Compound  Space group  Theory  Electronic permittivity by r2SCAN
γ-PdCl2  -  r2SCAN meta-GGA  6.00
Ga2 O6 U1  P-31m  r2SCAN meta-GGA  5.43
CaHg2F4  I4/mmm  r2SCAN meta-GGA  3.36
Li3 Nb1 O4  C2  r2SCAN meta-GGA  4.07
Br2 Ca1 O4  C2/m  r2SCAN meta-GGA  4.11
KAuF4  I4/mcm  r2SCAN meta-GGA  2.28
Cs2GeCl4  Fmm2  r2SCAN meta-GGA  3.38
O8 Sn1 Zr3  P2  r2SCAN meta-GGA  4.56